Calculated properties

compound; space group; system; method; remark; WF [eV]; expt.
TaNbN (tantalum niobium nitride); P4/nmm; (100) slab, 4.7 Å thick layer; DFT (r2SCAN); -; 3.76; -
C54 TiGe2; Fddd; (010) surface, 4.3 Å film; optB88-vdW; -; 4.82; -
(010) Ni2GeSi surface; Pmc21; 16.9 Å thick layer; DFT-PBEsol; -; 4.47; -
Zr2N; P42/mnm; (100) surface, 8.1 Å film; DFT-PBEsol; -; 3.33; -
Co-Ru-Al compound CoRuAl2; P4/mmm; (110) slab, 10.3 Å thick layer; DFT (r2SCAN); -; 4.80; -
rock-salt ZrN; Fm-3m; (001) surface, 11.4 Å film; DFT-PBEsol; doubtful: the k-mesh, or the interpolation on it, may be too coarse; 2.42; ZrN (Fm-3m): work function = 3.9 eV
NbMo; Cmmm; (010) surface, 9.1 Å film; DFT-PBE; -; 4.11; -
(110) anatase IrO2 surface; I41/amd; 6.8 Å thick layer; DFT (r2SCAN); -; 5.81; -
Sr-Ag compound SrAg2; Imma; (110) slab, 6.2 Å thick layer; AM05; -; 2.78; -
Fe-Co compound FeCo4; Immm; (001) slab, 6.3 Å thick layer; DFT-PBE; -; 4.50; -
Ta2S5 (tantalum sulfide); Pmmn; (010) slab, 7.5 Å thick layer; WC; -; 5.20; -
(100) Si3C2Ge surface; Imm2; 4.8 Å thick layer; DFT-PBEsol; -; 5.20; -
(010) W2SiGe3 surface; Amm2; 7.0 Å thick layer; DFT-PBE; -; 4.37; -
Nb2AsP; Imm2; (010) surface, 6.9 Å film; DFT (r2SCAN); -; 4.71; -
HfTaS2Te2; -; neutral Te vacancy in a sheet, 36-atom cell; DFT-PBE; -; 4.64; -
(100) Mo2AsP surface; Pmn21; 8.3 Å thick layer; DFT (r2SCAN); -; 4.43; -
BiSbTe3; -; bismuth-site lead (Pb_Bi) in a sheet, sublattice concentration 1/4; DFT-PBEsol; -; 5.08; -
TiNbO4 (titanium niobium oxide); Cmmm; (010) slab, 6.7 Å thick layer; DFT (r2SCAN); -; 4.04; -
TiCoCuAl; P4mm; (110) surface, 4.0 Å film; DFT-PBE; -; 4.27; -
FeCo; P-6m2; (11-20) surface, 4.8 Å film; DFT-PBE; doubtful; 4.30; -
NiSi2; P-3m1; (11-20) surface, 7.1 Å film; DFT-PBE; -; 4.35; NiSi2 (Fm-3m): work function = 5.03 eV
(010) In2GaN2As surface; Imm2; 5.6 Å thick layer; DFT (r2SCAN); -; 4.32; -
Ir-Rh compound IrRh5; C2/m; (100) slab, 19.9 Å thick layer; RPBE; -; 4.92; -
(001) Cd3SSe2 surface; Immm; 11.8 Å thick layer; DFT (LDA); -; 5.35; -